First-principles data

r2SCAN predicts that La4Zr3O12 (space group R-3) has a theoretical VBM–CBM gap of 4.52 eV.